{"formula": "bare Mo(110) versus amorphous SiO2 with 4.1 F per nm²", "case": "initial uptake of MoCl5 after the inhibitor (dimethylamino)trimethylsilane (100 Pa; a full layer wherever it stays), precursor pressure of 10 Pa", "xc": "transition-state theory on optB88-vdW//r²SCAN+rVV10 (no better than guessing on published processes)", "remark": "r2SCAN+rVV10 missed its lab check on sticking probabilities; first steps on ideal surfaces, not a film's selectivity; one patch of a glass that a learned potential made; the limits are for a further step that takes 1 s or no time; the slab has a lower form; this approach missed its lab check on selectivity; uptake on Mo(110) may be too high; uptake on fluorinated SiO2 is rough", "lower limit of log10 of the uptake rate on Mo(110) over that on fluorinated SiO2 (250 °C)": 9.8, "lower limit of log10 of the uptake rate on Mo(110) over that on fluorinated SiO2 (400 °C)": 8.8, "lower limit of log10 of the uptake rate on Mo(110) over that on fluorinated SiO2 (550 °C)": 8.0, "upper limit of log10 of the uptake rate on Mo(110) over that on fluorinated SiO2 (250 °C)": 13.0, "upper limit of log10 of the uptake rate on Mo(110) over that on fluorinated SiO2 (400 °C)": 14.1, "upper limit of log10 of the uptake rate on Mo(110) over that on fluorinated SiO2 (550 °C)": 14.9}